Be3Hg2ZnTe6 (P3m1) by HSE06 hybrid DFT => m_e* 0.14 m₀
TaCdI4 (C2/m) by r²SCAN+D3(BJ) (remark: doubtful: the cells may be in different spin or electronic states, so their differences needn't come from the stated change; without LO-TO splitting) => highest-frequency Γ mode without LO–TO splitting 170 cm-1
NaAlSnTe3Se (P1) by AM05 => mean atomic volume 35.5 Å³/atom
ordered ZnSnAs0.5Sb1.5 (C2) by DFT-LDA => calculated electronic band gap 0.00 eV
Ti5Mo (P-3m1) by r²SCAN+SOC => mean atomic volume 16.6 Å³/atom
LiCu3TiS4 (P-43m) by HISS => m_e* 1.68 m₀
ordered InP0.5As0.25Sb0.25 (I-42m) by DFT (PBEsol) => VRH shear modulus G 26.69 GPa, E_Hill 69.17 GPa, elastic stiffness constant C11 80.11 GPa, elastic stiffness constant C12 44.70 GPa, elastic stiffness constant C13 44.53 GPa, elastic stiffness constant C33 79.96 GPa
wurtzite indium monoarsenide (P6_3mc), -1% uniaxial strain parallel to [11-20] by DFT (PBEsol) => lowest q = 0 optical phonon frequency ν_opt (minus sign if imaginary) 37.86 cm-1